## AlN, Tc atom occupying an Al lattice site, ground-state configuration in each charge state
DD-r2SCAN results
remark: not checked against measurements
P_min (q = 0), lowest principal value of the elastic dipole tensor Pij (P > 0 for expansion): 1.1 eV
median of the three elastic dipole tensor eigenvalues for the defect with charge 0 (positive when the crystal tends to expand): 9.4 eV
highest principal component of the elastic dipole tensor, P_max (charge state 0, positive for expansion of the host): 9.4 eV

## the gas-phase dissociation C2F3Cl → CFClCF + F, parent molecule: chlorotrifluoroethylene
B2GP-PLYP-D3(BJ)//ωB97X-D3(BJ) results
remark: not checked against measurements
0 K bond dissociation energy: 5.37 eV

## the reaction SiH2I* → SiH2* + I* on Si-terminated PtSi(011) (axes b < a < c)
r2SCAN+rVV10//rev-vdW-DF2 results
remark: the same calculation in rev-vdW-DF2 missed its lab check
forward activation barrier from the adsorbed reactant: 0.31 eV

## an interstitial O2 molecule in amorphous In-Ga-Zn oxide (In:Ga:Zn = 1:2:1), at a site beside a void where it rests at charge 0 as a triplet O2 molecule, with O bonded to no metal, and O bonded to no metal
r2SCAN meta-GGA results
remark: a learned potential made the glass; not checked against measurements, and a related check on crystals missed; one site in one model; in a larger cell the conduction band may take its electrons
effective electron–electron correlation energy U: 0.52 eV

## gas-phase dissociative ionization e⁻ + AlMe2(iPr) → AlMe(iPr) + CH3⁺ + 2 e⁻
r2SCAN-D4//ωB97X-D3(BJ) results
remark: not checked against measurements
reaction threshold energy from thermochemistry at 0 K: 13.39 eV

## hydroxyl-terminated α-Al₂O₃(0001) at a bridging OH coverage of 15.3 nm⁻², C atom (bonded to H and 2 C; one of 5 alike) of intact adsorbed MgCp2, θ = 0.73 nm⁻²
HSE06 ΔSCF on r2SCAN+rVV10 geometries results
remark: not checked against measurements; partly dissociated, with a bond stretched by over 18%
C 1s XPS chemical shift vs. C bonded to H, 2 C and Mg in gaseous Cp2Mg: -2.82 eV

## cation-codoped polar orthorhombic HfO₂ containing Y (12.5% of cation sites) and Nb (12.5% of cation sites), cell relaxed to zero stress, single Hf₂₄Y₄Nb₄O₆₄ SQS, lowest-energy polarization inversion path found with no imposed uniformity, 32 f.u.
DFT (PBEsol) results
remark: not checked against measurements
ferroelectric switching energy barrier: 35.0 meV per formula unit

## gas-phase dissociation Si(NMe2)2(NEtMe) → Si(NMe2)2 + NEtMe
B2GP-PLYP-D3(BJ)//ωB97X-D3(BJ) results
remark: not checked against measurements
0 K bond dissociation energy: 2.00 eV

## low-density amorphous InGaZnO₄ (5.53 g/cm³), Zn atom (neighbours O at 1.93, 1.94 and 2.07 Å; H at 1.76 Å; nearest metal In at 2.84 Å; 1.76 Å from the defect) at interstitial H (charge -1; as H on metal; nearest metals Zn at 1.8 Å, In at 1.9 Å, Zn at 2.5 Å, Ga at 2.8 Å and In at 3.1 Å)
LAK ΔSCF on r2SCAN geometries results
remark: not checked against measurements; a learned potential made the glass; usually not the lowest form at this charge; without the cell's charged background, about 0.2 eV higher per unit of positive charge
Zn 2p XPS binding energy shift vs. the mean over Zn atoms in the defect-free film: -0.21 eV

## AsHBr⁻(g) → AsH⁻(g) + Br(g)
ωB97M-V//ωB97X-D3(BJ) results
remark: not checked against measurements
dissociation energy D_0: 3.10 eV

## amorphous In-Ga oxide (In:Ga = 1:1), In atom (with a share of the trapped electrons; neighbours O at 2.11, 2.15 and 2.20 Å; nearest metal Ga at 2.62 Å; 1.71 Å from the defect) at an O vacancy (charge 0; the missing O was bonded to 2 In and 1 Ga; nearest metals Ga at 1.5 Å, In at 1.7 Å, In at 2.7 Å, Ga at 3.1 Å and Ga at 3.2 Å)
LAK on r2SCAN geometries results
remark: such values missed their lab check, which had only other elements; a learned potential made the glass
¹¹⁵In C_Q: -299 MHz
electric field gradient asymmetry parameter: 0.31

## H elimination from adsorbed cyclo[CH₂CH₂CH₂CH₂CH₂] to adsorbed cyclo[CH₂CH₂CH₂CH₂CH] plus adsorbed H on the Al-terminated Al₃Ti(110) surface
optB88-vdW//rev-vdW-DF2 results
remark: not checked against measurements
reaction energy E_rxn, non-interacting separate adsorbates: 0.53 eV

## Pca21-phase HfO₂ doped with 12.5% Gd and 6.25% Si (cation-site basis) and containing 3.12% compensating O vacancies (O-site basis), σ = 0, single SQS configuration, Hf₂₆Gd₄Si₂O₆₂
DFT (PBEsol) results
remark: the polar phase is strongly distorted; functionals disagree widely
⟨ε^S⟩, static relative permittivity: 42.8
κ along the long axis a (static, fixed strain): 20.7
ε22(0), electronic plus ionic, at fixed strain: 41.2
εcc(0) at fixed strain, c being the polar axis: 66.6

## hydroxylated α-cristobalite SiO₂(101) with 4.9 single silanols per nm², reaction OH* + EtSH → SEt* + H2O (surface group's replacement), in-plane supercell area 1.63 nm²
r2SCAN+rVV10 results
remark: not checked against measurements
barrier height referenced to the adsorbed state: 1.61 eV
transition-state energy relative to the separated reactants: 0.97 eV
Ea,rev (from adsorbed products): 1.11 eV

## isolated neutral H–F atom pair, lowest electronic state found, head-on collision, vs. center-of-mass energy
scalar-relativistic CCSD(T) results
remark: not checked against measurements
turning-point distance for a collision energy of 1000 eV: 0.0823 Å

## amorphous MgSiO3, reaction Si-O + HF → Si-F + H-O of one molecule with one Si-O bond, at one 1.61 Å bond picked as typical, with the attacked Si bonded to 4 O, and the leaving O to 2 Si and 1 Mg at angles of 126° and 130° to the bond
r2SCAN+rVV10 results
remark: a learned potential made the glass
calculated Γ-point band gap of the cell before the molecule is introduced: 4.46 eV
calculated reactant-state energy gap of the cell at the Gamma point (molecule alongside): 4.41 eV

## hexagonal Ti₅Si₃ (P6₃/mcm), off-center Cl on the Ti site, Ti(4d) site
r2SCAN + defect scattering theory results
remark: not checked against measurements; only the initial slope, as a whole at.% may add far less
Δρ0,avg/c in the dilute limit: 122 μΩ cm per at.%
specific residual resistivity along the a axis (dilute limit): 145 μΩ cm per at.%
c-axis residual resistivity per atomic percent in the dilute limit: 74.1 μΩ cm per at.%

## gaseous IrH(CO)4⁺, doublet, cation of: tetracarbonylhydridoiridium
ωB97X-D3(BJ) results
charge on the Ir atom from Hirshfeld population analysis (HPA): 0.20 e
charge on the H atom from Hirshfeld population analysis (HPA): 0.01 e
minimum Hirshfeld fragment charge of one carbonyl ligand: 0.19 e
highest q_Hirshfeld among the carbonyl ligands: 0.20 e
Hirshfeld spin density on Ir: 0.68
Hirshfeld spin density on H: 0.01

## complex of WF₅ with SiH₃F produced in the gas-phase abstraction reaction between WF₆ and SiH₃, multiplicity: doublet
ωB97X-D3(BJ) results
W–F distance (bond broken in the reaction): 2.23 Å
Mayer bond index of the W-F bond that the reaction cleaves: 0.24
Si-F bond distance (bond that forms during the reaction): 1.67 Å
Mayer bond order (MBO) of the Si–F bond created during the reaction: 0.80

## dissociative electron attachment to gas-phase TaHF₃ yielding F⁻ and TaHF₂
CCSD(T)//ωB97X-D3(BJ) results
remark: not checked against measurements; a ground state's spin is unsure
reaction threshold energy from thermochemistry at 0 K: 2.64 eV

## gas-phase reaction CH3CCN(CH3)CH3 → CH3N(CH3)CCCH2 + H
rev-vdW-DF2//PBE0-D3(BJ) results
remark: not checked against measurements
molar enthalpy of reaction at 298 K: 345.4 kJ/mol

## gas-phase dissociative ionization e⁻ + InMe3(OH2) → InMe3⁺ + H2O + 2 e⁻
B2GP-PLYP-D3(BJ)//ωB97X-D3(BJ) results
remark: not checked against measurements
reaction threshold energy from thermochemistry at 0 K: 8.33 eV

## greenockite (CdS), Co atom occupying a Cd lattice site
r2SCAN+rVV10 results
nearest-neighbor Co-S distance (charge state 0): 2.31 Å
off-center distance of the Co dopant, charge state 0: 0.02 Å

## wurtzite GaN with Mg on 12.5% of the cation sites and Hf on 12.5% of the cation sites, stress-free, one quasi-random Ga36Mg6Hf6N48 cell, uniform polarization reversal through the layered hexagonal structure
HSE06 on r2SCAN+rVV10 geometries results
remark: not checked against measurements
ferroelectric switching energy barrier: 280.5 meV per formula unit

## cleavage of the Ge–Si bond by aqueous HF₂⁻ in the GeH(GeH₃)(SiH₃)-SiH₃ cluster model of SiGe, extra explicit H2O: 3, etchant: 1 mol/L, pathway: direct, no adduct
ωB97M-V/SMD//B3LYP-D4 results
remark: this method missed its lab check
ΔEel(separated reactants → reactant complex): -24.3 kJ/mol
electronic energy of the transition state relative to the separated reactants (Si-F forms, Ge-F forms, Ge-Si breaks and H transfer): 125.9 kJ/mol
electronic energy change from the isolated reactants to the product complex: -24.7 kJ/mol

## HfO₂/SiO₂/Si(110), Si atom (bonded to 4 O at 1.59 to 1.63 Å; 2.4 Å into the amorphous SiO2 from the Si/SiO2 interface at the channel's upper face) in a stack
HSE06 ΔSCF results
remark: atoms' shifts narrowly missed their lab check; one small model of the interface; the frozen core made Si's shifts 12% too large in test molecules; includes this model's interface dipole
Si 2p CLS vs. mean BE inside the Si: 3.65 eV

## AlN (wurtzite), Sb content 8.33% of cation sites, σ = 0, single SQS configuration, Al₄₄Sb₄N₄₈
r2SCAN+rVV10 results
density ρ: 3.731 g/cc
effective frequency of polar phonons polarized perpendicular to c: 580 cm-1
effective frequency of polar phonons polarized along c: 522 cm-1

## decomposition of surface-bound MoF₆ to surface-bound MoF₅ and F on Mo(110) already carrying 10.7 F adatoms per nm², slab cell with a surface area of 1.12 nm²
RPBE//rev-vdW-DF2 results
remark: the layer rearranges into a higher form than its reference, and a lower one may exist; the layer has a lower arrangement that the search missed; DFT didn't follow the whole path
forward activation barrier from the adsorbed reactant: 0.46 eV

## dissociative electron capture by gaseous Sn(NH₂)₂ to form the Sn(NH₂)⁻ anion and neutral NH₂
B2GP-PLYP-D3(BJ)//ωB97X-D3(BJ) results
remark: not checked against measurements
reaction threshold energy from thermochemistry at 0 K: 2.70 eV

## cluster of 2 Mo atoms on adsorbate-free Si(100) in the p(2×2) buckled-dimer reconstruction, lowest-energy structure lying parallel to the surface
r2SCAN+rVV10 results
remark: may include a change of the surface itself
shortest Mo-Mo internuclear distance in the cluster: 2.21 Å
shortest interatomic distance to Si in the surface: 2.56 Å
net Bader charge of the cluster: 0.96 e
net Hirshfeld spin moment of the cluster: 0.0 μ_B
E_adh (vs. isolated cluster at its as-adsorbed geometry, positive if bound): 6.80 eV

## Al₀.₆₇Sc₀.₃₃N (wurtzite), Y content 16.7% of cation sites, σ = 0, Al₂₄Sc₁₆Y₈N₄₈ SQS (one configuration), homogeneous P reversal, wurtzite → h-BN-like → inverted wurtzite
DFT (PBEsol) results
remark: not checked against measurements
ferroelectric switching energy barrier: 58.2 meV per formula unit
energy difference between the reversed and initial states at fixed dopant positions: -0.2 meV per formula unit

## decomposition of surface-bound CH₂CCCHCHCHCO to surface-bound CH₂CCCHCHCHC and oxygen adatom on Rh(211)
optB88-vdW//rev-vdW-DF2 results
remark: the same calculation in rev-vdW-DF2 missed its lab check
forward activation barrier from the adsorbed reactant: 0.94 eV